Calculated properties

formula; theory; remark; result
Cu2ZnGeTe4 (001)/CrN (100) junction; r2SCAN+rVV10 with HSE06 band edges; -; "VBM of Cu2ZnGeTe4 relative to CrN 0.72 eV; CBM of Cu2ZnGeTe4 relative to CrN -0.51 eV"
BAs (110) covered by LaSb (100); r2SCAN+rVV10; this method failed a lab check: work of separation; ideal work of separation 0.85 J/m2
CoSi (110) contact to InGaSb2 (100) [zincblende (110)]; r2SCAN+rVV10 with HSE06 band edges; this method failed a lab check: a barrier's change between two metals on one substrate; "Schottky barrier to the conduction band -0.08 eV; Schottky barrier to the valence band 0.20 eV"
a-NbScO4 deposited on GaN; r2SCAN with hybrid band edges; a learned potential made the glass; valence band offset (barrier for holes from GaN into NbScO4) 1.228 eV
Mo (110)/ZnO (11−20) interface; r2SCAN+rVV10; -; interface distance d_int 1.33 Å
HfTe2 (0001) contact to Ba2SnO4 (001); r2SCAN+rVV10 with HSE06 band edges; this method failed a lab check: a barrier's change between two metals on one substrate; "Schottky barrier to the conduction band 3.43 eV; Schottky barrier to the valence band 0.99 eV"
GaAs/In0.3125Al0.6875As0.6875P0.3125 heterojunction, strained to GaAs (001); HSE06 + SOC; -; "CBM of In0.3125Al0.6875As0.6875P0.3125 relative to GaAs 0.185 eV; VBM of GaAs relative to In0.3125Al0.6875As0.6875P0.3125 0.410 eV; calculated energy gap of GaAs 1.304 eV; calculated energy gap of In0.3125Al0.6875As0.6875P0.3125 1.899 eV"
LiO (10-12) covered by BaMoO3 (100); r2SCAN+rVV10; -; "d_min (film–substrate) 1.75 Å; interfacial dipole shift -0.94 eV"
VPd2/AlN (10-10) interface; DFT-r2SCAN; -; specific interface energy γi 2.36 J/m2
Pd (111)/Nb2O5 (100) interface; r2SCAN+rVV10 with HSE06 band edges; -; Schottky barrier to the conduction band 0.70 eV
MgRh/ZnO (000-1) interface; DFT-r2SCAN; -; specific interface energy γi -0.39 J/m2
PtS (110)/Sm2O2Se (01-11) junction; r2SCAN+rVV10 with HSE06 band edges; 4f levels left out; "VBM of PtS relative to Sm2O2Se 0.61 eV; CBM of PtS relative to Sm2O2Se -0.79 eV"